Calculated properties

The interstitial-type Frank partial dislocation in cubic BAs (F$\bar{4}$3m) (Burgers vector b = 1/3⟨111⟩, dislocation line ∥ ⟨110⟩, stacking fault plane (111), most stable core found, periodic dipole array, core–core distance 17 Å) was studied in r2SCAN (remark: not checked against measurements), where its prelogarithmic elastic factor equals 0.612 eV/Å and its excess volume per unit length (mean of the As and B cores) equals 3.2 Å³/Å.
an O vacancy near the interface of a-Al$_2$O$_3$ on In$_2$O$_3$(001) in the bixbyite (Ia-3) structure (0.1 Å into the bixbyite In2O3 from interface 2, total charge +1, reaction: H in the O vacancy → the vacancy + H on a nearby anion) was studied in HSE06 (remark: one path at one site in one model; may include a change elsewhere in the stack; not checked against measurements), where its forward barrier equals 1.47 eV, its reverse barrier equals 1.98 eV and its reaction energy (final less initial state) equals -0.51 eV.
Within binary-encounter-Bethe (BEB) theory on Hartree-Fock orbitals with an ωB97M-V threshold, gaseous ZnMe(tBu) (name: (tert-butyl)(methyl)zinc) (remark: not checked against measurements) is found to have a total electron-impact ionization cross section at 10 eV of 0.322 Å², a total electron-impact ionization cross section at 12 eV of 0.788 Å², a total electron-impact ionization cross section at 15 eV of 2.26 Å², a total electron-impact ionization cross section at 20 eV of 5.94 Å², a total electron-impact ionization cross section at 30 eV of 11.3 Å² and a total electron-impact ionization cross section at 50 eV of 15.8 Å².
The reaction In(CH3)3(g) + NH2* → NH(In(CH3)2)* + CH4(g) (exchange with a surface group; the two bonds swap partners) at a surface Al atom on otherwise unpassivated AlN(10$\bar{1}$0) surface (H bonded to a neighbouring N, A = 1.23 nm² per cell) was studied in RPBE//r2SCAN+rVV10 (remark: not checked against measurements; the reference surface relaxed to a lower form; the surface rearranged as it relaxed), where its adsorption energy before reaction (negative if bound) equals -0.90 eV.
A C atom (bonded to 3 C and Pt) of intact adsorbed Pt(MeCp)Me3 on adsorbate-free Ru (0001) facet (adsorption density 0.99 nm⁻²) was studied in r2SCAN+rVV10 (remark: partly dissociated, with a bond stretched by over 18%; at best metastable, as a reacted form is lower), where its shortest bond length C-C equals 1.43 Å, its longest bond length C-C equals 1.49 Å, its bond length C-Pt equals 2.35 Å and its height above the adsorbate-free surface's top heavy atom equals 3.0 Å.
V$_{N}$-Sn$_{Ga}$ in GaN (total spin moment of 0 μB in the +2 charge state and 1 μB in the +1 charge state) was studied in DD-r2SCAN (remark: such values missed their lab check), where its vertical emission energy if radiative (electron capture at charge +2) equals 0.31 eV, its vertical photoionization energy (electron release from charge +1) equals 1.75 eV, its vertical emission energy if radiative (hole capture at charge +1) equals 1.94 eV and its vertical photoionization energy (hole release from charge +2) equals 3.38 eV.
An O atom (bonded to 2 In and 2 Zn; 3.94 Å from the defect) at interstitial H (charge -1; as H on metal; nearest metals In at 1.9 Å, Zn at 1.9 Å, Zn at 2.4 Å, In at 2.5 Å and Ga at 3.2 Å) in In-Ga-Zn oxide (amorphous, 5:1:6 metal atomic ratio) was studied in r2SCAN (remark: not checked against measurements; a learned potential made the glass; usually not the lowest form at this charge; without the cell's charged background, about 0.2 eV higher per unit of positive charge; with the core hole its sign may differ), where its initial-state O 1s binding-energy shift (relative to its element's mean in the defect-free film) equals -0.17 eV and its initial-state O 1s binding-energy shift (relative to the same atom without the defect) equals 0.11 eV.
Within PBEsol ΔSCF on r2SCAN geometries, Zr on Si's site in beta-Si3N4 (P63/m) (charge 0, atom: Si with 4 N at 1.68 to 1.74 Å, 3.2 Å from the defect) (remark: such values missed their lab check; the frozen core may make Si's shifts 10 to 20% too large) is found to have a core-level Si 2p binding-energy shift (relative to the perfect crystal) of -0.23 eV.